Relaxed structures from a DFT study of these cases:
- the reaction Cu* + dmpe(g) → Cu(dmpe)* (dmpe = 1,2-bis(dimethylphosphino)ethane) at a top Cu atom (originally bonded to 4 Cl) on CuCl2(001)
- the reaction Cu(dmpe)* + 2 Cl* → Cu vacancy + CuCl2(dmpe)(g) (dmpe = 1,2-bis(dimethylphosphino)ethane) at a top Cu atom (originally bonded to 4 Cl) on CuCl2(001)
- the reaction Cu* + 2 Cl* → Cu vacancy + CuCl2(g) at a top Cu atom (originally bonded to 4 Cl) on CuCl2(001)
- the reaction Cu* + 2 Cl* + dmpe(g) → Cu vacancy + CuCl2(dmpe)(g) (dmpe = 1,2-bis(dimethylphosphino)ethane) at a top Cu atom (originally bonded to 4 Cl) on CuCl2(001)
- the etch reaction CuCl2(s) + dmpe(g) → CuCl2(dmpe)(g) (dmpe = 1,2-bis(dimethylphosphino)ethane) of bulk CuCl2 (C2/m)
- a top Cu atom (originally bonded to 4 Cl) carrying 1 dmpe (dmpe = 1,2-bis(dimethylphosphino)ethane) on CuCl2(001)

They can include metastable forms and reference structures, such as a clean host or a free molecule. Learned potentials proposed many of the starting structures, and made any amorphous part.

A slab (C6Cl60Cu30H16P2, net moment 30 μB), relaxed in r2SCAN+rVV10 with the first 30 atoms held:
114
Lattice="13.0369 0 0 -2.5868 12.7777 0 0 0 27.5" pbc="T T F"
Cl 9.778 0.508 6
Cl 6.129 1.36 6
Cl 2.48 2.212 6.001
Cl 11.868 3.064 6
Cl 8.219 3.916 6
Cl 4.57 4.767 6.001
Cl 0.921 5.619 6
Cl 10.309 6.471 6
Cl 6.66 7.323 6.001
Cl 3.011 8.175 6
Cl -0.638 9.027 6
Cl 8.75 9.879 6
Cl 5.101 10.73 6
Cl 1.452 11.582 6
Cl -2.197 12.434 6.001
Cu 4.473 0.582 7.36
Cu 0.824 1.434 7.36
Cu 10.212 2.286 7.36
Cu 6.563 3.138 7.36
Cu 2.914 3.989 7.36
Cu -0.735 4.841 7.36
Cu 8.653 5.693 7.36
Cu 5.004 6.545 7.36
Cu 1.355 7.397 7.36
Cu 10.743 8.249 7.36
Cu 7.094 9.1 7.36
Cu 3.445 9.952 7.36
Cu -0.204 10.804 7.36
Cu 9.184 11.656 7.36
Cu 5.535 12.508 7.36
Cl 12.204 0.66 8.719
Cl 8.554 1.509 8.719
Cl 4.904 2.359 8.718
Cl 1.258 3.21 8.722
Cl 10.648 4.062 8.722
Cl 6.994 4.915 8.717
Cl 3.346 5.766 8.718
Cl -0.296 6.615 8.723
Cl 9.092 7.467 8.713
Cl 5.445 8.317 8.722
Cl 1.789 9.172 8.72
Cl -1.859 10.027 8.719
Cl 7.521 10.89 8.708
Cl 3.877 11.73 8.718
Cl 0.229 12.582 8.719
Cl 7.724 8.777 11.621
Cl 4.845 0.267 11.727
Cl 6.943 2.812 11.729
Cl 8.97 5.432 11.724
Cl 0.192 10.498 11.746
Cl 9.626 11.371 11.717
Cl 5.912 12.19 11.746
Cl 1.212 1.134 11.76
Cl 10.561 2.001 11.76
Cl 3.283 3.673 11.801
Cl -0.385 4.534 11.786
Cl 5.367 6.164 11.847
Cl 1.76 7.04 11.824
Cl 11.218 7.908 11.753
Cl 3.77 9.645 11.753
Cu 7.102 4.815 12.862
Cu 9.272 7.383 12.869
Cu 5.228 2.079 13.027
Cu 7.936 10.501 12.991
Cu 12.578 0.346 13.092
Cu 8.899 1.211 13.092
Cu 1.61 2.905 13.127
Cu 10.977 3.776 13.129
Cu 0.035 6.323 13.136
Cu -1.462 9.721 13.08
Cu 4.275 11.37 13.107
Cu 0.611 12.275 13.09
Cu 3.715 5.497 13.171
Cu 2.221 8.819 13.166
Cl 6.214 9.757 14.31
Cl 5.704 3.83 14.42
Cl 7.788 6.465 14.446
Cl 9.912 8.948 14.439
Cl 8.321 12.289 14.419
Cl 7.28 0.39 14.476
Cl 3.654 1.257 14.472
Cl -0.043 2.096 14.491
Cl 9.346 2.96 14.494
Cl 2.053 4.644 14.522
Cl 11.435 5.523 14.512
Cl 0.522 8.076 14.52
Cl 2.609 10.633 14.505
Cl -1.027 11.482 14.471
Cl 4.013 7.192 14.72
Cu 6.126 7.726 15.627
H 7.2 4.063 16.507
H 5.331 11.351 16.521
H 8.085 10.55 16.62
H 4.301 4.7 16.709
H 4.036 10.3 17.093
H 8.385 5.185 17.172
C 7.389 4.766 17.317
P 6.162 6.1 17.289
P 6.194 9.253 17.304
C 5.047 10.65 17.305
C 7.844 9.974 17.515
C 4.547 5.325 17.568
H 3.775 6.092 17.64
H 8.594 9.189 17.619
H 7.342 4.244 18.276
H 5.073 11.151 18.275
H 7.869 10.629 18.388
H 4.565 4.717 18.475
C 6.531 7.005 18.849
H 7.618 7.131 18.884
H 4.749 8.239 18.919
C 5.835 8.361 18.868
H 6.25 6.387 19.706
H 6.138 8.963 19.731

A slab (C6Cl60Cu30H16P2, net moment 2 μB), relaxed in r2SCAN+rVV10 with the first 30 atoms held:
114
Lattice="13.0369 0 0 -2.5868 12.7777 0 0 0 27.5" pbc="T T F"
Cl 9.778 0.508 6
Cl 6.129 1.36 6
Cl 2.48 2.212 6.001
Cl 11.868 3.064 6
Cl 8.219 3.916 6
Cl 4.57 4.767 6.001
Cl 0.921 5.619 6
Cl 10.309 6.471 6
Cl 6.66 7.323 6.001
Cl 3.011 8.175 6
Cl -0.638 9.027 6
Cl 8.75 9.879 6
Cl 5.101 10.73 6
Cl 1.452 11.582 6
Cl -2.197 12.434 6.001
Cu 4.473 0.582 7.36
Cu 0.824 1.434 7.36
Cu 10.212 2.286 7.36
Cu 6.563 3.138 7.36
Cu 2.914 3.989 7.36
Cu -0.735 4.841 7.36
Cu 8.653 5.693 7.36
Cu 5.004 6.545 7.36
Cu 1.355 7.397 7.36
Cu 10.743 8.249 7.36
Cu 7.094 9.1 7.36
Cu 3.445 9.952 7.36
Cu -0.204 10.804 7.36
Cu 9.184 11.656 7.36
Cu 5.535 12.508 7.36
Cl 12.206 0.657 8.721
Cl 8.56 1.5 8.722
Cl 4.905 2.359 8.717
Cl 1.255 3.207 8.72
Cl 10.652 4.066 8.721
Cl 7.004 4.904 8.714
Cl 3.341 5.773 8.71
Cl -0.3 6.616 8.719
Cl 9.092 7.474 8.718
Cl 5.445 8.314 8.723
Cl 1.793 9.171 8.719
Cl -1.861 10.028 8.718
Cl 7.531 10.878 8.716
Cl 3.881 11.728 8.719
Cl 0.233 12.579 8.718
Cl 5.479 5.935 11.623
Cl 4.907 0.196 11.747
Cl 7.018 2.684 11.739
Cl 3.33 3.54 11.716
Cl 9.063 5.347 11.719
Cl 1.808 7.015 11.734
Cl 11.212 7.888 11.692
Cl 0.253 10.436 11.727
Cl 1.253 1.045 11.769
Cl 10.632 1.941 11.775
Cl -0.321 4.483 11.751
Cl 7.606 8.772 11.818
Cl 3.892 9.617 11.75
Cl 9.63 11.296 11.797
Cl 6.022 12.123 11.811
Cu 7.185 4.685 12.844
Cu 9.281 7.331 12.807
Cu 3.857 5.354 13.006
Cu -1.45 9.688 13.02
Cu 12.633 0.292 13.135
Cu 8.963 1.184 13.12
Cu 5.348 1.958 13.099
Cu 1.692 2.847 13.093
Cu 11.037 3.737 13.105
Cu 0.13 6.27 13.082
Cu 2.273 8.796 13.081
Cu 0.665 12.214 13.087
Cu 7.93 10.507 13.165
Cu 4.383 11.304 13.157
Cl 4.24 7.196 14.337
Cl 2.171 4.639 14.423
Cl 7.718 6.375 14.354
Cl 9.975 8.873 14.407
Cl 7.336 0.357 14.497
Cl 3.707 1.182 14.481
Cl 0.062 2.079 14.487
Cl 9.427 2.94 14.497
Cl 5.775 3.742 14.455
Cl 11.535 5.487 14.479
Cl 0.609 8.018 14.464
Cl 2.683 10.566 14.487
Cl -0.958 11.396 14.468
Cl 8.43 12.302 14.525
Cl 6.326 9.87 14.714
Cu 6.198 7.666 15.614
H 9.975 7.155 16.397
H 2.54 8.082 16.517
H 3.641 5.412 16.627
H 8.818 9.933 16.615
H 9.074 5.789 17.053
C 9.328 6.837 17.212
P 7.818 7.833 17.229
H 3.421 9.467 17.164
P 4.712 7.443 17.306
C 3.19 8.414 17.326
C 4.208 5.715 17.508
C 8.322 9.55 17.507
H 5.084 5.068 17.579
H 7.442 10.168 17.683
H 9.852 6.954 18.165
H 2.68 8.286 18.284
H 3.589 5.6 18.401
H 9.001 9.606 18.362
H 7.004 6.243 18.828
C 7.005 7.337 18.803
C 5.582 7.879 18.863
H 5.583 8.971 18.935
H 7.612 7.681 19.646
H 5.034 7.494 19.728

A slab (C6Cl60Cu30H16P2, net moment 30 μB), relaxed in r2SCAN+rVV10 with the first 30 atoms held:
114
Lattice="13.0369 0 0 -2.5868 12.7777 0 0 0 27.5" pbc="T T F"
Cl 9.778 0.508 6
Cl 6.129 1.36 6
Cl 2.48 2.212 6.001
Cl 11.868 3.064 6
Cl 8.219 3.916 6
Cl 4.57 4.767 6.001
Cl 0.921 5.619 6
Cl 10.309 6.471 6
Cl 6.66 7.323 6.001
Cl 3.011 8.175 6
Cl -0.638 9.027 6
Cl 8.75 9.879 6
Cl 5.101 10.73 6
Cl 1.452 11.582 6
Cl -2.197 12.434 6.001
Cu 4.473 0.582 7.36
Cu 0.824 1.434 7.36
Cu 10.212 2.286 7.36
Cu 6.563 3.138 7.36
Cu 2.914 3.989 7.36
Cu -0.735 4.841 7.36
Cu 8.653 5.693 7.36
Cu 5.004 6.545 7.36
Cu 1.355 7.397 7.36
Cu 10.743 8.249 7.36
Cu 7.094 9.1 7.36
Cu 3.445 9.952 7.36
Cu -0.204 10.804 7.36
Cu 9.184 11.656 7.36
Cu 5.535 12.508 7.36
Cl 12.204 0.657 8.72
Cl 8.559 1.506 8.721
Cl 4.905 2.359 8.718
Cl 1.253 3.213 8.718
Cl 10.646 4.063 8.721
Cl 7 4.912 8.714
Cl 3.337 5.771 8.71
Cl -0.303 6.62 8.719
Cl 9.087 7.472 8.717
Cl 5.444 8.318 8.722
Cl 1.787 9.176 8.718
Cl -1.86 10.028 8.719
Cl 7.527 10.882 8.717
Cl 3.879 11.731 8.719
Cl 0.229 12.583 8.719
Cl 4.847 0.259 11.741
Cl 1.198 1.117 11.74
Cl 6.979 2.764 11.747
Cl 3.283 3.633 11.713
Cl 8.973 5.434 11.742
Cl 5.445 6.027 11.663
Cl 11.146 7.934 11.74
Cl 0.177 10.503 11.739
Cl 10.573 2.01 11.769
Cl -0.395 4.562 11.758
Cl 1.735 7.093 11.754
Cl 7.576 8.803 11.821
Cl 3.79 9.695 11.753
Cl 9.577 11.351 11.774
Cl 5.944 12.188 11.799
Cu 7.13 4.768 12.893
Cu 9.224 7.371 12.898
Cu 3.778 5.467 12.999
Cu -1.507 9.751 13.048
Cu 12.566 0.374 13.091
Cu 8.896 1.244 13.113
Cu 5.276 2.041 13.07
Cu 1.625 2.914 13.068
Cu 10.983 3.798 13.121
Cu 0.05 6.344 13.103
Cu 2.219 8.852 13.127
Cu 7.864 10.571 13.118
Cu 0.606 12.274 13.094
Cu 4.293 11.387 13.153
Cl 5.712 3.819 14.431
Cl 2.09 4.713 14.4
Cl 4.139 7.291 14.363
Cl 9.916 8.935 14.446
Cl 7.268 0.429 14.497
Cl 3.636 1.266 14.466
Cl -0.006 2.144 14.464
Cl 9.364 2.995 14.501
Cl 11.461 5.55 14.498
Cl 7.74 6.406 14.49
Cl 0.543 8.085 14.499
Cl 2.613 10.634 14.518
Cl -1.033 11.478 14.472
Cl 8.348 12.374 14.473
Cl 6.207 9.942 14.62
Cu 6.129 7.825 15.625
H 3.675 5.027 16.461
H 8.984 10.333 16.51
H 9.702 7.453 16.686
H 2.737 7.765 16.758
H 5.184 4.514 17.222
H 7.489 10.897 17.248
C 4.334 5.19 17.313
P 4.906 6.903 17.315
P 7.617 8.501 17.272
C 8.3 10.174 17.341
C 9.011 7.366 17.524
H 8.656 6.335 17.551
C 3.417 7.905 17.599
H 3.673 8.964 17.646
H 3.791 4.981 18.238
H 8.829 10.321 18.286
H 2.927 7.6 18.526
H 9.53 7.606 18.455
C 6.66 8.374 18.837
H 6.551 6.21 18.918
C 5.874 7.067 18.868
H 5.984 9.234 18.867
H 5.21 7.009 19.735
H 7.339 8.464 19.69

A molecule (C6Cl2CuH16P2, net moment 1 μB), relaxed in r2SCAN+rVV10:
27
C6Cl2CuH16P2
Cu 0.258 -1.447 -1.225
Cl -0.988 -0.863 -2.915
Cl 1.606 -2.766 -0.134
P 1.346 0.582 -0.944
C 1.516 1.835 -2.249
C 2.9 0.68 -0.002
C 0.102 1.343 0.189
C -0.413 0.352 1.243
P -1.239 -1.115 0.485
C -2.925 -0.537 0.125
C -1.426 -2.255 1.886
H 1.693 2.831 -1.837
H 2.347 1.563 -2.9
H 0.604 1.834 -2.846
H 2.831 0.027 0.867
H 3.123 1.702 0.311
H 3.714 0.304 -0.623
H -0.72 1.682 -0.449
H 0.526 2.23 0.67
H -1.1 0.846 1.937
H 0.419 -0.043 1.834
H -3.508 -1.371 -0.265
H -3.412 -0.135 1.016
H -2.883 0.221 -0.656
H -1.883 -1.763 2.747
H -2.048 -3.097 1.581
H -0.441 -2.639 2.152
